Simulation summary

GeSe (germanium monoselenide), freestanding sheet, in-plane ε<sub>xx</sub> = ε<sub>yy</sub> = +3% by r²SCAN → computed band gap 1.29 eV
TaNbO<sub>5</sub> (space group Pm, #6), (001) biaxial strain, ε = +2.4% by GW (G0W0@PBE) → computed band gap 2.54 eV
monoclinic hafnia (space group P2<sub>1</sub>/c, #14), +5.4% shear deformation between [001] and [010] by PBE0@PBE → computed band gap 6.65 eV [expt.: unstrained HfO2 (monoclinic, P21/c): band gap = 5.7 eV]
Al<sub>4</sub>P<sub>2</sub>AsSb (space group Pmm2, #25), under an applied pressure of 6 GPa by DFT-LDA → computed band gap 0.28 eV